{"formula": "YRu3B2", "sg": "P6/mmm", "xc": "GGA-PBEsol", "density [g/cm^3]": 8.91, "E_hull (compound itself excluded from the hull) [meV atom⁻¹]": -8, "density of states at the Fermi level [per eV per atom]": 0.58}
{"formula": "Sr3Ta5O15", "sg": "P4/mbm", "xc": "r²SCAN", "density [g/cm^3]": 7.63, "E_hull (compound itself excluded from the hull) [meV atom⁻¹]": 32, "atomisation energy per atom [eV atom⁻¹]": 7.06, "density of states at the Fermi level [per eV per atom]": 0.11}
{"formula": "Mg8In intermetallic", "sg": "I4/mmm", "xc": "r²SCAN", "density [g/cm^3]": 2.54, "E_hull (compound itself excluded from the hull) [meV atom⁻¹]": 10, "atomisation energy per atom [eV atom⁻¹]": 1.83, "density of states at the Fermi level [per eV per atom]": 0.36}
{"formula": "SiAs4Se8", "sg": "C2", "xc": "r2SCAN+rVV10", "density [g/cm^3]": 3.35, "E_hull (compound itself excluded from the hull) [meV atom⁻¹]": 86, "atomisation energy per atom [eV atom⁻¹]": 3.11}